Compound & Symmetry & Functional & K_0 [GPa] \\
\hline
tetragonal Nb2SiSb3 & No. 115 & PBEsol & 127 \\
monoclinic Ni5PtCu4Ga2 intermetallic & No. 12 & PBEsol & 197 \\
CsIrTe2 & P63/mmc & PET-MAD-S 1.6 (machine-learned potential) & 43 \\
tetragonal TaVIr2 intermetallic & No. 119 & PET-OMat-S (machine-learned potential) & 261 \\
monoclinic ZnHgSeTe & No. 9 & PBEsol & 51 \\
orthorhombic Sr4SeS2Te & No. 47 & PET-MAD-S 1.6 (machine-learned potential) & 45 \\
orthorhombic WTi3N4 (tungsten titanium nitride) & No. 25 & MACE-MPA-0 (machine-learned potential) & 327 \\
Mg2Pb5S4Se3 & R3m & PET-OMat-S (machine-learned potential) & 51 \\
orthorhombic Ga2AlNAs2 & No. 44 & PET-MAD-S 1.6 (machine-learned potential) & 93 \\
tetragonal ordered Hf0.5Zr0.5O2 & No. 88 & r2SCAN & 197 \\
rhombohedral CdHg2Zn2Se5 (cadmium mercury zinc selenide) & No. 160 & Stillinger-Weber (force field) & 58 \\
TlPbTeBr & R3m & PET-OMAD-S (machine-learned potential) & 26 \\
tetragonal CdSiN2 & No. 122 & PBEsol & 189 \\
TiTaRuAl5 & P4/mmm & PBEsol & 144 \\
rhombohedral NiPtH6 (nickel platinum hydride) & No. 148 & HSE06 & 36 \\
orthorhombic Sc4AsP2Te & No. 65 & PBEsol & 93 \\